Calculated properties

compound & space group & theory & result \\
\hline
Ta$_5$VRhNi & Pmm2 & GGA-PBEsol & density of states N(E) averaged over approximately E$_F$ ± 0.4 eV 0.868 states/eV per atom; G$_{VRH}$ 104.2 GPa; aggregate Young's modulus Y (VRH) 271.2 GPa; ω$_{max}$(Γ) of the simulation cell 315.8 cm⁻¹; formation energy referenced to the Pm-3 phases of V$_6$RhNi and Ta$_6$RhNi 24.55 meV per atom; VRH Poisson's ratio 0.301 \\
Pd$_6$Ga$_8$Al & R-3 & HISS & density of states N(E) averaged over approximately E$_F$ ± 0.4 eV 0.204 states/eV per atom \\